According to harmonic transition-state theory on optB88-vdW//rev-vdW-DF2, the reaction Ru(Me-amd)2(CO)2* → Ru(Me-amd)2(CO)* + CO* on Ru(0001) (Me-amd: N,N'-dimethylacetamidinate) (remark: the same calculation in rev-vdW-DF2 missed its lab check on barriers) has a log10 of the forward rate constant in s⁻¹ at 200 °C of 8.3, a log10 of the forward rate constant in s⁻¹ at 300 °C of 9.0, a log10 of the forward rate constant in s⁻¹ at 400 °C of 9.5, a log10(k_rev/s⁻¹) at 300 °C, per site at unit coverages of -2.0 and a log10 of the reactive sticking probability at 300 °C of 0.0.
At the harmonic transition-state theory on optB88-vdW//rev-vdW-DF2 level, the reaction MoO2Br2* + H* → MoO2Br* + HBr* on Mo(110) precovered with 10.7 H per nm² (1.12 nm² cell) (remark: the same calculation in rev-vdW-DF2 missed its lab check on clean surfaces' barriers; it may split as it lands; only an estimate, as no saddle converged; may be too fast, as any rise to the separated fragments isn't counted) shows a log10 of the forward rate constant in s⁻¹ at 200 °C, per site at unit coverages of -13.6, a log10 of the forward rate constant in s⁻¹ at 300 °C, per site at unit coverages of -8.5 and a log10 of the forward rate constant in s⁻¹ at 400 °C, per site at unit coverages of -4.9.